an As dangling bond (backed by one As, one Ga and one In) with added SH near the interface of Al2O3 on As-terminated In0.5Ga0.5As(001), 0.9 Å into the In0.5Ga0.5As from interface 1, the upper As-terminated (001) face of In0.5Ga0.5As against Al2O3 | DFT-r2SCAN (remark: one site in one model; shallow levels aren't counted; a lower structure may be missing; the passivant also bonds to other atoms) | charge state stable throughout the band gap of In0.5Ga0.5As 0.00 e